{"compound": "Ce1 Co2 Si2", "space_group": "I4/mmm, no. 139", "system": "point defect Ba(Ce), 1 in 5", "method": "DFT (PBEsol)", "remark": "doubtful", "substitution energy [eV]": 2.51}
{"compound": "B2 nickel monoaluminide", "space_group": "Pm-3m, no. 221", "system": "point defect Co(Ni), 1 in 16", "method": "DFT (PBE)", "substitution energy [eV]": 0.21}
{"compound": "Ge1 Si1", "space_group": "Cm, no. 8", "system": "point defect Bi(Ge) (next to 1 Ge and 3 Si), under -1% of biaxial strain in the (10-10) plane ({211} on the underlying cubic axes), 1 in 27", "method": "DFT (PBEsol)", "substitution energy [eV]": 1.52}
{"compound": "Pd1 Pt1 Si2 Ti2", "space_group": "Pmn21, no. 31", "system": "point defect As(Si) (next to 1 Pd, 3 Pt and 5 Ti), 1 in 8", "method": "DFT (r2SCAN)", "remark": "doubtful: it includes the strain energy of another functional's geometry", "substitution energy [eV]": 0.59}
{"compound": "Al1 Ga3 In2 Sb6", "space_group": "P3m1, no. 156", "system": "point defect Ge(Sb) (site 6 of 6), 1 in 18", "method": "DFT (LDA)", "remark": "doubtful: it includes the strain energy of another functional's geometry", "substitution energy [eV]": 0.62}
{"compound": "Al12 Hf3 Sc1", "space_group": "P4mm, no. 99", "system": "point defect In(Al) (site 7 of 8), 1 in 24", "method": "DFT (r2SCAN)", "remark": "doubtful: it includes the strain energy of another functional's geometry", "substitution energy [eV]": 0.44}
{"compound": "θ-Al2Cu", "space_group": "I4/mcm", "system": "Li substituting for Cu, 1 in 8", "method": "MACE-MPA-0 (machine-learned potential)", "substitution energy [eV]": 0.54}
{"compound": "TiVSi4", "space_group": "P21/m", "system": "W substituting for V, 1 in 4", "method": "PET-OMat-S (machine-learned potential)", "substitution energy [eV]": 0.93}
{"compound": "RhAl2", "space_group": "Fm-3m", "system": "Si substituting for Al, 1 in 16", "method": "revTPSS", "remark": "doubtful: it includes the strain energy of another functional's geometry", "substitution energy [eV]": -0.12}
{"compound": "cesium dihydrogen phosphate (CsH2PO4)", "space_group": "P21/m, no. 11", "system": "point defect Ge(P), 1 in 4", "method": "DFT (r2SCAN)", "substitution energy [eV]": 4.77}
{"compound": "Al2 N3 Sc1", "space_group": "P63mc, no. 186", "system": "point defect Si(Sc), 1 in 6", "method": "DFT (PBEsol)", "substitution energy [eV]": 1.48}
{"compound": "C1 Hf1 N1 Nb1", "space_group": "P3m1, no. 156", "system": "point defect O(N), 1 in 9", "method": "DFT (PBE)", "remark": "doubtful: it includes the strain energy of another functional's geometry", "substitution energy [eV]": -1.56}
{"compound": "Au2 Bi1 In1", "space_group": "P-6m2, no. 187", "system": "point defect Al(In), 1 in 8", "method": "DFT (r2SCAN)", "remark": "doubtful", "substitution energy [eV]": 0.26}
{"compound": "In1 Na1 Se2", "space_group": "R-3m, no. 166", "system": "point defect As(Se), 1 in 14", "method": "DFT (PBEsol)", "substitution energy [eV]": 2.17}
{"compound": "Al5 Ga3 N8", "space_group": "Cm, no. 8", "system": "point defect Zn(Ga) (site 1 of 3), 1 in 6", "method": "DFT (PBEsol)", "remark": "doubtful: it includes the strain energy of another functional's geometry", "substitution energy [eV]": 2.53}
{"compound": "Mg3 O4 Zn1", "space_group": "Pmm2, no. 25", "system": "point defect Cl(O) (site 4 of 4), 1 in 16", "method": "SevenNet-l3i5 (machine-learned potential)", "substitution energy [eV]": 3.34}
{"compound": "Pt4 S1 Te7", "space_group": "P3, no. 143", "system": "point defect Bi(Te) (site 2 of 3), 1 in 21", "method": "r²SCAN+D3(BJ)", "substitution energy [eV]": -0.10}
{"compound": "Mo1 Re1 S2 Te2", "space_group": "Imm2, no. 44", "system": "point defect Sb(Re), 1 in 4", "method": "PET-OMat-S (machine-learned potential)", "substitution energy [eV]": 2.43}
{"compound": "Ir7 Pt1", "space_group": "Cmmm, no. 65", "system": "point defect Pd(Pt), 1 in 4", "method": "DFT (PBEsol)", "substitution energy [eV]": 0.13}
{"compound": "LiBr", "space_group": "I4/mmm", "system": "Se substituting for Br, under +2% of biaxial strain in the (001) plane, 1 in 16", "method": "MACE-MPA-0 (machine-learned potential)", "substitution energy [eV]": 2.35}
{"compound": "Pd1 Pt1 Si2", "space_group": "Pmn21, no. 31", "system": "point defect Ge(Si) (site 1 of 2), 1 in 16", "method": "PET-MAD-S 1.6 (machine-learned potential)", "substitution energy [eV]": 0.35}
{"compound": "Ac2 Pb1 Zn1", "space_group": "Fm-3m, no. 225", "system": "point defect La(Ac), 1 in 16", "method": "DFT (PBEsol)", "substitution energy [eV]": -0.12}
{"compound": "Al2 C1 N1 Zr4", "space_group": "P-3m1, no. 164", "system": "point defect B(C), 1 in 4", "method": "optB88-vdW", "remark": "doubtful: it includes the strain energy of another functional's geometry", "substitution energy [eV]": 1.28}
{"compound": "As1 Ga2 P1", "space_group": "P3m1, no. 156", "system": "point defect Cd(Ga) (site 1 of 6), 1 in 18", "method": "PET-OMat-S (machine-learned potential)", "substitution energy [eV]": 1.02}
{"compound": "Pt2 S1 Se2 Te1", "space_group": "P3m1, no. 156", "system": "point defect As(S), 1 in 4", "method": "r²SCAN+rVV10", "remark": "doubtful: it includes the strain energy of another functional's geometry", "substitution energy [eV]": 0.01}
{"compound": "Al2SiO5", "space_group": "Pnnm", "system": "Zn substituting for Al (5-fold site), 1 in 8", "method": "DFT (PBE)", "substitution energy [eV]": 6.06}
{"compound": "Mo1 S2 Te2 W1", "space_group": "P-6m2, no. 187", "system": "point defect Al(Mo), 1 in 4", "method": "PBE+D3(BJ)", "substitution energy [eV]": 1.93}
{"compound": "Mo2 Se3 Te1", "space_group": "P3m1, no. 156", "system": "point defect Br(Se) (site 1 of 3), under -3% of biaxial strain in the (0001) plane, 1 in 12", "method": "DFT (LDA)", "remark": "doubtful: it includes the strain energy of another functional's geometry", "substitution energy [eV]": 0.78}
{"compound": "As2 O6 Pb1", "space_group": "P-31m, no. 162", "system": "point defect Sn(As), 1 in 6", "method": "DFT (PBE)", "remark": "doubtful: it includes the strain energy of another functional's geometry", "substitution energy [eV]": 0.12}
{"compound": "Nb1 Pt2 Si3", "space_group": "Pmc21, no. 26", "system": "point defect Zn(Si) (next to 1 Nb, 5 Pt and 2 Si), 1 in 12", "method": "DFT (PBE)", "remark": "doubtful: it includes the strain energy of another functional's geometry", "substitution energy [eV]": 1.11}
{"compound": "Te5 Y2", "space_group": "P21/m, no. 11", "system": "point defect Se(Te) (site 4 of 5), 1 in 20", "method": "PBE+D3(BJ)", "substitution energy [eV]": -0.39}
{"compound": "Ge1 O8 Si3", "space_group": "C2, no. 5", "system": "point defect Sb(Si) (site 1 of 2), 1 in 12", "method": "PET-OMat-S (machine-learned potential)", "substitution energy [eV]": 6.35}